OH-terminated amorphous SiO2 (4.1 OH nm⁻²), reaction [C2H3O2]* + Mo(C6H6)2 → [C2H3O2]Mo(C6H6)* + C6H6 at a full inhibitor layer of acetic acid (bound by AcOH + OH* → C2H3O2* + H2O; 3.4 per nm²), 1.45 nm² periodic slab, gas held at 10 Pa / transition-state theory on optB88-vdW//r²SCAN+rVV10 (remark: not checked against measurements; a structure isn't fully relaxed; from a constrained structure, not a true saddle; one patch of a glass that a learned potential made; the slab has a lower form; with estimated vibrations) / log10(r_net / s⁻¹) per site at 150 °C, competing reactions neglected: -12.1 / log10(r_net / s⁻¹) per site at 250 °C, competing reactions neglected: -9.9 / log10(r_net / s⁻¹) per site at 350 °C, competing reactions neglected: -8.4
a-Si3N4 with 4.3 NH2/nm² and 4.3 NH/nm², reaction N-H* + MoO2(acac)2 → N-MoO2(acac)* + Hacac (MoO2(acac)2 = bis(acetylacetonato)dioxomolybdenum) at a full inhibitor layer of acetic acid (bound by AcOH + NH2* → C2H3O2* + NH3; 4.3 per nm²), 1.16 nm² periodic slab, gas held at 10 Pa / transition-state theory on HSE06-D3(BJ)//r²SCAN+rVV10 (remark: not checked against measurements; an unconfirmed saddle; its edge-sharing tetrahedra may be unusually reactive; one patch of a glass that a learned potential made; the slab has a lower form; with estimated vibrations) / log10(r_net / s⁻¹) per site at 150 °C, competing reactions neglected: -17.8 / log10(r_net / s⁻¹) per site at 250 °C, competing reactions neglected: -15.3 / log10(r_net / s⁻¹) per site at 350 °C, competing reactions neglected: -13.5
OH-terminated amorphous Al2O3 (7.2 OH nm⁻²), reaction O-H* + Ru(cymene)(chd) → O-Ru(cymene)(chd·H)* (Ru(cymene)(chd) = (1,3-cyclohexadiene)(p-cymene)ruthenium), 1.11 nm² periodic slab, gas held at 10 Pa / transition-state theory on r²SCAN+rVV10 (remark: this method missed its lab check on sticking probabilities; a lower path may exist; crowded by its periodic images; includes a surface proton's move; one patch of a glass that a learned potential made; the product can fall back, so it assumes a further step that takes 1 s; the saddle may be that of another motion; the slab has a lower form) / log10(r_net / s⁻¹) per site at 150 °C, competing reactions neglected: -11.0 / log10(r_net / s⁻¹) per site at 250 °C, competing reactions neglected: -11.9 / log10(r_net / s⁻¹) per site at 350 °C, competing reactions neglected: -12.6 / log10(r_net / s⁻¹) per site at 450 °C, competing reactions neglected: -13.0
clean copper (111) surface, reaction Hf(NMe2)4 → C8H23HfN4* + H* (by C-H scission; Hf(NMe2)4 = tetrakis(dimethylamido)hafnium) at a full inhibitor layer of pivalic acid (bound by tBuCOOH → C5H9O2* + ½ H2; 3.4 per nm²), less one molecule per cell,, 1.48 nm² periodic slab, gas held at 10 Pa / transition-state theory on rev-vdW-DF2//r²SCAN+rVV10 (remark: not checked against measurements; assumes that the H is carried off; no path to this product was searched; the inhibitors move aside, over an unknown barrier; with estimated vibrations) / log10(r_net / s⁻¹) per site at 150 °C, competing reactions neglected: -7.5 / log10(r_net / s⁻¹) per site at 250 °C, competing reactions neglected: -7.1 / log10(r_net / s⁻¹) per site at 350 °C, competing reactions neglected: -6.8
clean ruthenium (0001) surface, reaction Ru(EtCp)2 → C14H17Ru* + H* (by C-H scission; Ru(EtCp)2 = bis(ethylcyclopentadienyl)ruthenium) at a full inhibitor layer of CF3COOH (bound by CF3COOH → C2O2F3* + ½ H2; 6.3 per nm²), less one molecule per cell,, 1.57 nm² periodic slab, gas held at 10 Pa / transition-state theory on rev-vdW-DF2//r²SCAN+rVV10 (remark: not checked against measurements; assumes that the H is carried off; the inhibitors move aside, over an unknown barrier; with estimated vibrations) / log10(r_net / s⁻¹) per site at 150 °C, competing reactions neglected: -15.6 / log10(r_net / s⁻¹) per site at 250 °C, competing reactions neglected: -12.9 / log10(r_net / s⁻¹) per site at 350 °C, competing reactions neglected: -11.1
clean tungsten (110) surface, reaction phenol → OPh* + H* (by O-H scission), 1.13 nm² periodic slab, gas held at 10 Pa / transition-state theory on rev-vdW-DF2//r²SCAN+rVV10 (remark: this method missed its lab check on sticking probabilities) / log10(r_net / s⁻¹) per site at 150 °C, competing reactions neglected: 4.4 / log10(r_net / s⁻¹) per site at 250 °C, competing reactions neglected: 4.4 / log10(r_net / s⁻¹) per site at 350 °C, competing reactions neglected: 4.3 / log10(r_net / s⁻¹) per site at 450 °C, competing reactions neglected: 4.3
OH-terminated amorphous HfO2 (6.7 OH nm⁻²), reaction MoOF4 → MoOF3* + F*, 1.19 nm² periodic slab, gas held at 10 Pa / transition-state theory on optB88-vdW//r²SCAN+rVV10 (remark: r2SCAN+rVV10 missed its lab check on sticking probabilities; a higher saddle may lie on the way; includes a rearrangement of the surface; one patch of a glass that a learned potential made; other bonds change too; the adsorbed molecule has a nearly broken bond; the product can fall back, so it assumes a further step that takes 1 s) / log10(r_net / s⁻¹) per site at 150 °C, competing reactions neglected: -2.8 / log10(r_net / s⁻¹) per site at 250 °C, competing reactions neglected: -2.4 / log10(r_net / s⁻¹) per site at 350 °C, competing reactions neglected: -2.1 / log10(r_net / s⁻¹) per site at 450 °C, competing reactions neglected: -2.0